{"formula": "Si–C bond cleavage by HF in the low-k organosilicate cluster model SiF3-CH3 in aqueous solution", "case": "3 further explicit waters, etchant at 1 mol/L, associative path", "xc": "ωB97M-V/SMD//B3LYP-D4", "remark": "this method missed its lab check", "gas-phase electronic contribution to the activation free energy at 25 °C [kJ/mol]": 119.3, "continuum solvation contribution to the Gibbs energy of activation at 25 °C [kJ/mol]": -25.6, "zero-point energy contribution to the Gibbs free energy of activation at 25 °C [kJ/mol]": -1.0, "thermal enthalpy part of the Gibbs energy barrier at 25 °C [kJ/mol]": 0.1, "entropy term (-TΔS) of the free energy barrier at 25 °C [kJ/mol]": 48.7}
{"formula": "freestanding (001)-oriented HfO2 thin film 8 cation layers thick, cut from the ferroelectric orthorhombic Pca2_1 phase", "case": "polar axis c, bare, faces named by its polarization as cut", "xc": "r2SCAN+rVV10", "remark": "not checked against measurements; the film left that phase as it relaxed, and what it became depends on the search", "effective coordination number CN_eff for cation plane 1, starting from the surface with positive polarization charge": 4.9, "effective coordination number CN_eff for cation plane 2, starting from the surface with positive polarization charge": 6.4, "effective coordination number CN_eff for cation plane 3, starting from the surface with positive polarization charge": 6.7, "effective coordination number CN_eff for cation plane 4, starting from the surface with positive polarization charge": 6.7, "effective coordination number CN_eff for cation plane 5, starting from the surface with positive polarization charge": 6.7, "effective coordination number CN_eff for cation plane 6, starting from the surface with positive polarization charge": 6.7}
{"formula": "reaction N2H4* → 2 NH2* on Ir(111) precovered with 1.9 (MeCp) per nm²", "case": "1.61 nm² cell", "xc": "optB88-vdW//rev-vdW-DF2", "remark": "not checked against measurements", "ΔrE for separately adsorbed species [eV]": -1.02}
{"formula": "the gas-phase ion-pair formation e⁻ + HfF3(NMe2) → HfF3⁺ + NMe2⁻ + e⁻", "xc": "CCSD(T)//ωB97X-D3(BJ)", "remark": "not checked against measurements", "thermochemical threshold at 0 K [eV]": 11.68}
{"formula": "substitutional Zr on the Mo site in freestanding 2H-MoS2 monolayer", "xc": "HSE06", "remark": "such sites, shapes and spins missed their lab check", "Zr Bader charge, charge state -1 [e]": 1.91, "total magnetic moment (spin only) in charge state -2 [μ_B]": 0.0, "dNN(Zr–S), q = -2 [Å]": 2.50, "Zr Bader charge, charge state -2 [e]": 1.89}
{"formula": "the gas-phase reaction W(NtBu)2H(NMe2) → W(NtBu)2 + HNMe2", "xc": "PBE0-D3(BJ)", "magnitude of the imaginary frequency at the transition state [cm^-1]": 1087, "d(W-H) of the breaking bond in the transition state [Å]": 1.872, "d(W-N) of the breaking bond in the transition state [Å]": 2.060, "forming N-H bond length in the transition state [Å]": 1.275}
{"formula": "a free-standing (110) film of 8 cation layers cut from monoclinic (P21/c) ZrO2", "case": "bare", "xc": "HSE06 on r2SCAN+rVV10 geometries", "remark": "not checked against measurements; the k-mesh can miss a band edge", "ionization energy averaged over both surfaces [eV]": 6.71, "mean of the top- and bottom-surface EAs [eV]": 1.53, "theoretical band gap (counting any surface states) [eV]": 5.18}
{"formula": "clean Cu(111)", "case": "Br atom (bonded to 3 Cu of the surface; one of 2 alike) of reacted SnBr4 (split into Br2Sn (on Cu) and 2 × Br (on Cu)), coverage 1.14 per nm²", "xc": "r2SCAN on r2SCAN+rVV10 geometries", "remark": "other products may be lower", "Bader effective charge of bromine in the ground state [e]": -0.47, "Bader charge of Br with the core hole (hole charge included) [e]": 0.02, "adsorbate Bader electron gain in the core-hole state (overstates charge transfer)": 0.65, "initial-state Br 3d5/2 CLS range over like atoms (max − min) [eV]": 0.08}